Computed values

At the r²SCAN level, FrO<sub>4</sub>TaTl<sub>2</sub> (space group I-42m, #121) shows an average volume per atom of 23 Å³ per atom.
According to AM05, GaNiZn (space group P4<sub>2</sub>/mmc, #131) has an average volume per atom of 15 Å³ per atom.
According to WC, KLi<sub>2</sub>RbSe<sub>2</sub> (space group P4mm, #99) has an average volume per atom of 25 Å³ per atom.
At the SG4 level, As<sub>2</sub>BaMgSr (space group Cmc2<sub>1</sub>, #36) shows an average volume per atom of 30 Å³ per atom.